Computed values

A Ga atom (bonded to 4 O at 1.84 to 1.90 Å) in amorphous In-Ga-Zn-O (In:Ga:Zn = 1:4:1) (defect-free, quenched sample 3) was studied in LAK on r²SCAN geometries (remark: such values missed their lab check; a learned potential made the glass), where its ⁷¹Ga quadrupole coupling C_Q (eQV_zz/h) equals 16.0 MHz.
Within PBEsol on HSE06 geometries, the Hf_Y–Hf_Y center in cubic Y₂O₃ (charge -1, spin 1/2, on the Y site with 6 O at a mean 2.28 Å and the Y site with 6 O at a mean 2.28 Å, about C1 symmetry, nucleus: Hf with 6 O at 2.01 to 2.20 Å, part of the defect, 3.45 Å from the atom with the most spin) (remark: hardly checked against measurements for such a metal; the isotropic part lacks core polarization) is found to have an isotropic hyperfine coupling constant of ¹⁷⁷Hf of 4.40 MHz and a dipolar ¹⁷⁷Hf hyperfine coupling constant T (A∥ = a_iso + 2T) of 0.12 MHz.
Within r²SCAN, a Ga atom (bonded to 6 O; 3.48 Å from the defect) at interstitial H (charge -1; as H on metal; nearest metals In at 1.8 Å, In at 2.1 Å, In at 3.1 Å, Ga at 3.3 Å and Ga at 3.3 Å) in amorphous In-Ga oxide (In:Ga = 1:1) (remark: such values missed their lab check; a learned potential made the glass; usually not the lowest form at this charge; includes a lasting rearrangement of the glass) is found to have a ⁷¹Ga quadrupole coupling C_Q (eQV_zz/h) of -16.3 MHz and an EFG asymmetry parameter η of 0.14.
the reaction cyclo[CH₂CH₂CH₂CH₂CHCH]* → cyclo[CH₂CH₂CH₂CHCHCH]* + H* on Si-terminated hexagonal MoSi₂(101̄1) was studied in optB88-vdW//rev-vdW-DF2 (remark: not checked against measurements), where its reaction energy E_rxn, non-interacting separate adsorbates equals 0.48 eV.